Simulation summary

Calculations on the complex formed by C substituting for O and Mo substituting for In in cubic indium sesquioxide (charge +1, on the In site with 6 O at 2.13 to 2.23 Å, atom: Mo with 1 C at 1.78 Å and 5 O at 1.95 to 2.43 Å, part of the defect) with HSE06 ΔSCF on r2SCAN geometries (remark: such values missed their lab check, which had only other elements) yield a Mo 3d XPS chemical shift vs. Mo on the In site (q = +3) of -3.18 eV.
Calculations on the complex formed by C substituting for S and Cl substituting for S in molybdenite (molybdenum(IV) sulfide) (space group P6$_3$/mmc) (2H polytype, at the measured lattice, charge -1, atom: Mo with 1 C at 1.99 Å, 4 S at 2.40 to 2.42 Å and 1 Cl at 2.56 Å, 2.0 Å from the defect) with HSE06 ΔSCF on r2SCAN geometries (remark: such values missed their lab check, which had only other elements) yield a Mo 3d XPS chemical shift relative to the defect-free host of -0.47 eV.